Calculated properties

When an H atom (neighbours Zn at 1.63 Å (which has 3 O), In at 1.90 Å (5 O); nearest O at 2.58 and 2.66 Å) at an O vacancy holding two H (charge 0; as two H on metals; the missing O was bonded to 1 In, 1 Ga and 2 Zn; nearest metals Zn at 1.9 Å, Ga at 1.9 Å, Zn at 2.2 Å, In at 2.8 Å and Ga at 3.4 Å) in amorphous phase of In-Ga-Zn-O with 3:1:2 cation stoichiometry is calculated with HSE06 on r²SCAN geometries (remark: such values missed their lab check, which had only other elements; a learned potential made the glass), the quadrupole coupling C_Q of ²H is 0.091 MHz and the field-gradient asymmetry η is 0.04.